First-principles data

Crystal, Symmetry, Method, Result
Na2LiBrI2, Cmcm, DFT (r2SCAN), average distance from Li to its 6 nearest neighbors 3.057 Å
Na2LiTaO4, Cm, DFT (r2SCAN), average distance from Li to its 6 nearest neighbors 2.350 Å; average distance from Na to its 6 nearest neighbors 2.363 Å
ScLaLi₂Te₄, P2/m, DFT (r2SCAN), average distance from Li to its 6 nearest neighbors 3.078 Å
Li2CoSnO4, P2/m, hybrid DFT (HSE06), average distance from Li to its 6 nearest neighbors 2.199 Å